Computed values

V2NbMoSi4 (space group Pmm2, #25) / HISS / electronic DOS in a window of about ±0.2 eV centered on the Fermi energy 0.328 states/eV per atom
1T-niobium(IV) selenide / GFN1-xTB (tight binding) / electronic DOS in a window of about ±0.2 eV centered on the Fermi energy 1.213 states/eV per atom / mean carrier speed at the Fermi energy 2.046 10⁵ m/s